rVV10 predicts that the zirconium titanium selenide ZrTiSe₄ (No. 10) (-3% [010] uniaxial strain, lateral dimensions fixed) has a lowest optical phonon frequency at Γ (imaginary shown as negative) of -79.33 cm-1.

MACE-MPA-0 (machine-learned potential) predicts that RuCuO3 (Pmmm) has a lowest optical phonon frequency at Γ (imaginary shown as negative) of 119.7 cm-1.

PET-OMat-S (machine-learned potential) gives CrB-type yttrium monosilicide (uniaxially strained by -1.6% along [100]) a lowest optical phonon frequency at Γ (imaginary shown as negative) of 145.5 cm-1.

SevenNet-0 (machine-learned potential) predicts that Nb3CN2 (Ima2) has a lowest optical phonon frequency at Γ (imaginary shown as negative) of 69.31 cm-1.

PET-MAD-S 1.6 (machine-learned potential) predicts that the tantalum molybdenum vanadium silicide TaMo₂VSi₄ (No. 25) (remark: doubtful: it relaxed to a cell whose proportions differ from the given one's by over 8%) has a lowest optical phonon frequency at Γ (imaginary shown as negative) of 122.2 cm-1.

PBEsol gives the rubidium gold hydride Rb₂AuH (No. 166) a lowest optical phonon frequency at Γ (imaginary shown as negative) of 54.65 cm-1, a one-third of the trace of the high-frequency dielectric tensor of 3.926, a zero-frequency electronic refractive index (directional average) of 1.981 and a linear birefringence (e-ray index minus o-ray index) of -0.088.

MACE-MPA-0 (machine-learned potential) gives epsilon-tetramanganese nitride (at p = 12 GPa) a lowest optical phonon frequency at Γ (imaginary shown as negative) of 141.8 cm-1.

MACE-MPA-0 (machine-learned potential) predicts that As2 Ge1 O8 Sr1 (No. 12) has a lowest optical phonon frequency at Γ (imaginary shown as negative) of -30.77 cm-1.

CHGNet 0.3.0 (machine-learned potential) gives As2 Ga3 Sb1 (No. 8) a lowest optical phonon frequency at Γ (imaginary shown as negative) of 27.04 cm-1.

PBEsol predicts that As1 Cu3 S4 (No. 215) (uniaxially strained by -2% along [110]) has a lowest optical phonon frequency at Γ (imaginary shown as negative) of 78.09 cm-1.

PBEsol gives V8Pd (I4/mmm) a lowest optical phonon frequency at Γ (imaginary shown as negative) of 146.4 cm-1.

PET-OMat-S (machine-learned potential) predicts that Hg2 Mn3 S2 Te3 (No. 160) (remark: not the ground state) has a lowest optical phonon frequency at Γ (imaginary shown as negative) of 14.22 cm-1.